{"compound": "theta-Al2O3", "space_group": "C2/m", "system": "Ga on Al's site next to N on O's site, in its lowest form at each charge", "method": "DFT-HSE06", "remark": "the supercell may bias an open shell's anisotropy; not checked against measurements", "slope of the formation energy with tensile biaxial strain in the (001) plane (charge 0) [meV/%]": -122, "slope of the formation energy with tensile strain under uniaxial stress along [100] (charge 0) [meV/%]": -41}
{"compound": "monoclinic hafnium dioxide", "system": "complex of a vacant O site and a Ca atom occupying a Hf lattice site (Va_O–Ca_Hf), in its lowest form at each charge", "method": "DFT-HSE06", "remark": "the supercell may bias an open shell's anisotropy; not checked against measurements", "slope of the formation energy with tensile biaxial strain in the (001) plane (charge -1, Fermi level at the valence band top) [meV/%]": -102, "slope of the formation energy with tensile strain under uniaxial stress along [100] (charge -1, Fermi level at the valence band top) [meV/%]": -77}